RbHgRhCl6 (Imma) | HSE06 | theoretical VBM–CBM gap 1.98 eV
BO4Ta (I41/a) | PBE0 | theoretical VBM–CBM gap 5.53 eV
CuTe2Y (P2/m) | r²SCAN | ρ_calc 6.03 g/cm³ | energy relative to competing phases 19 meV/atom | crystal binding energy relative to isolated atoms 4.20 eV/atom
Mo3O6(PO4)2 (C2) | r2SCAN+U | magnetization M 0.00 μ_B/atom
Tl2BaHgF6 (R-3) | PBEsol | magnetization M 0.00 μ_B/atom
Ir3Sc (P4/mmm) | r²SCAN | ρ_calc 17.12 g/cm³ | energy relative to competing phases 23 meV/atom | crystal binding energy relative to isolated atoms 6.98 eV/atom | density of states at the Fermi level 0.73 per eV per atom
CHf3Pt3Ti2 (P63/mcm), temperature: 1200 | PET-MAD, by classical dynamics at 300 K | coefficient of linear thermal expansion (CLTE) at 300 K from MD simulations using a universal machine-learning potential 9.4 ×10⁻⁶ K⁻¹
Br6Cs2CuIn (Fm-3m) | HSE06 | theoretical minimum direct energy gap 0.41 eV
Fe2O4Sr (Ima2) | r2SCAN+U | maximum local magnetic moment 3.66 μ_B | Js 0.00 T | lowest energy among non-FM spin configurations, referenced to FM -309.7 meV per magnetic atom
BiHgIO2 (C2/c) | r2SCAN+D4 | theoretical VBM–CBM gap 1.74 eV
Cu3KO12Si4 (C2/m) | r²SCAN | formation energy from the elements -2.19 eV/atom
CsIO3 (R3m) | r2SCAN0 | formation energy from the elements -0.94 eV/atom; vs experimental value: CsIO3 (phase not stated): formation enthalpy -525.9 kJ/mol (298 K)